{"compound": "Sr4Zr3O10", "space_group": "I4/mmm", "method": "M05-2X", "theoretical E_gap [eV]": 8.22}
{"compound": "UCuSb2", "space_group": "P4/nmm", "method": "HISS", "theoretical E_gap [eV]": 0.00}
{"compound": "Sr2TaNO3", "space_group": "Immm", "system": "at 8 GPa", "method": "M11", "theoretical E_gap [eV]": 7.02}
{"compound": "PdAu2", "space_group": "C2/m", "system": "-2.4% [010] uniaxial strain", "method": "GGA-PBEsol", "average volume per atom [Å^3/atom]": 16.1}
{"compound": "Hf3Cr2In3", "space_group": "Immm", "system": "ferromagnetically ordered", "method": "HSE", "remark": "doubtful: it includes the strain energy of another functional's geometry", "formation energy [eV/atom]": 0.07}
{"compound": "SrLa2RuO6", "space_group": "R-3", "method": "GGA-PBEsol", "remark": "doubtful: the gap is so narrow that the bands may be inverted", "effective mass of electrons [m_0]": 2.47}
{"compound": "Au8Zn2Mg", "space_group": "C2/m", "system": "in the unit cell of Au8Zn2Ga", "method": "SOGGA11", "average DOS within approximately ±0.4 eV of the Fermi level [states/eV per atom]": 0.264}
{"compound": "HfZrNbSe6", "space_group": "R3", "method": "rev-vdW-DF2", "spectral reflectance at 589 nm [%]": 32.28, "RI at 589 nm": 2.139, "Im(ñ) at 589 nm": 1.668, "RI at 193 nm": 1.756, "Im(ñ) at 193 nm": 2.041}